| Crystal | Space group | Theory | Energy relative to the P-62m order with 50% unlike pairs [meV/atom] |
|---|---|---|---|
| hexagonal Ge$_2$Pd$_6$Si | No. 174 | SevenNet-l3i5 (machine-learned potential) | 18.77 |